r²SCAN+rVV10 predicts that the neodymium mercury oxide Nd$_2$HgO$_4$ (C2/m) has a mass density of 7.96 g/cm3 and a formation energy ΔE$_{cp}$ relative to the most competing phases of -65 meV/atom.
GGA-PBEsol predicts that Hf$_2$AlN MAX phase has a mass density of 10.72 g/cm3, a formation energy ΔE$_{cp}$ relative to the most competing phases of 5 meV/atom and a DOS at E$_F$ of 0.33 per eV per atom.